Calculated properties

(111)-oriented L12 Cu3Au surface (#221), film thickness 8.6 Å by WC (remark: doubtful: the k-mesh, or the interpolation on it, may be too coarse) → E_vac − EF 5.11 eV
Sn2S3Te (#46), point defect Sb_Sn (next to 4 S and 2 Te), 1/8 substitution by LDA (remark: doubtful) → net spin magnetic moment per cell 0.001 Bohr magnetons, largest on-site spin moment 0.000 Bohr magnetons
Sr3Zr3Mg2 (#115), neutral point defect V_Sr (14-fold site), 32-atom simulation cell, with respect to the elemental phases by PBE → E_f 0.40 eV
(001)-oriented B20 ReSi surface, film thickness 7.1 Å by PBE → electronic DOS in a window of about ±0.2 eV centered on the Fermi energy 0.730 states/eV per atom
LaScO3 (#167) by optB88-vdW (remark: doubtful) → average electron effective mass 1.23 m_e
GeSi6C (#6) by PBEsol → electronic DOS in a window of about ±0.4 eV centered on the Fermi energy 0.111 states/eV per atom
Cd2SeTe (#156), point defect Bi_Te, 1/9 substitution by HSE06 (remark: doubtful) → net spin magnetic moment per cell 1 Bohr magnetons
(001)-oriented SrLaI4 surface (#15), film thickness 12.4 Å by PBEsol → calculated electronic band gap 0.39 eV
Si2CGe (#156), point defect Bi_Ge, 1/9 substitution by PBEsol → substitutional energy 2.51 eV
Ru2Ni (P-3m1) by r2SCAN → electronic DOS in a window of about ±0.4 eV centered on the Fermi energy 1.237 states/eV per atom
PtS2 (#164), free-standing 2D crystal, 2 layers thick by PBE+D3(BJ) → cleavage energy 0.61 J m-2
WMoSi4 (I41/amd), (001) surface, 11.7 Å film by PBEsol → calculated electronic band gap 0.00 eV
TaNbC2 (#123) by PBEsol → average volume per atom 11.0 Å³ per atom
(110)-oriented TaO2 surface (#141), film thickness 5.7 Å by r2SCAN → E_vac − EF 3.67 eV
(010)-oriented CoFe surface (#65), film thickness 8.1 Å by EAM (force field) → surface energy γ 1.78 J m-2
MnBi2Se2Te2 (#1), neutral point defect V_Se (next to 3 Bi), 28-atom simulation cell by rVV10 → average displacement of first-nearest-neighbor atoms away from the defect site -0.139 angstrom, maximum displacement of a host atom from its unrelaxed position 0.247 angstrom
CaCdPb (P-62m), (10-10) surface, 20.0 Å film by PBEsol → E_vac − EF 3.26 eV
antifluorite Li2Te by PBEsol → formation enthalpy -1.03 eV atom⁻¹; vs observed: formation enthalpy = -355.64 kJ/mol (298.15 K)
(010)-oriented HfTiSi4 surface (#38), film thickness 5.4 Å by PBE → electronic DOS in a window of about ±0.2 eV centered on the Fermi energy 0.786 states/eV per atom
Hf2TiSiO8 (#44) by SevenNet-l3i5 (machine-learned potential) (remark: doubtful: the cell and its end members may not have kept one structure) → enthalpy of mixing ΔH_mix from the Immm end members TiSi3O8 and Hf3TiO8 48.25 meV atom⁻¹
(001)-oriented Ti2Pd3 surface (#63), film thickness 4.6 Å by PBEsol → surface energy γ 1.74 J m-2
Hf4PtCd (C2/m), (100) surface, 16.9 Å film by PET-OMat-S (machine-learned potential) → surface energy γ 2.10 J m-2
InGaSb2 (Cm) by PBE → electronic DOS in a window of about ±0.2 eV centered on the Fermi energy 0.419 states/eV per atom, shear modulus (VRH average) 19.36 GPa, VRH Young's modulus 50.85 GPa
alpha-MgPd3, neutral point defect Pd_Mg, in the palladium-rich limit, using a cell of 32 atoms by MACE-MPA-0 (machine-learned potential) → E_f -0.21 eV
chalcopyrite AgGaS2 (I-42d), (110) surface, 10.0 Å film by PBE0@PBE → calculated electronic band gap 3.56 eV; vs observed: bulk AgGaS2 (chalcopyrite, I-42d): band gap = 2.73 eV (300 K)
δ-WN (#187), point defect O_N, 1/18 substitution by PBE (remark: doubtful: it includes the strain energy of another functional's geometry) → substitutional energy -0.39 eV
In2CTe (R3m), (11-20) surface, 3.9 Å film by LDA → electron affinity (EA) 4.20 eV
Al2In3GaTe2Se4, free-standing 2D crystal by HSE06@PBE (remark: doubtful) → IP 5.85 eV
PtIn2 (#225) by PBEsol → electronic DOS in a window of about ±0.2 eV centered on the Fermi energy 0.376 states/eV per atom, Fermi-surface average of vF 11.48 10⁵ m/s
ThAl2Pt (Cmcm) by PBEsol → electronic DOS in a window of about ±0.4 eV centered on the Fermi energy 0.617 states/eV per atom, shear modulus (VRH average) 43.08 GPa, VRH Young's modulus 115.2 GPa, highest Γ-point phonon frequency of the simulation cell 348.7 cm^-1, VRH Poisson's ratio 0.337, longitudinal sound speed in the polycrystalline material 4.168 km/s
In4GaP2As3 (Imm2), (100) surface, 6.4 Å film by PBE+D3 → IP 5.00 eV
(110)-oriented Li2GeO3 surface (#36), film thickness 14.3 Å by PBEsol → surface energy γ 0.92 J m-2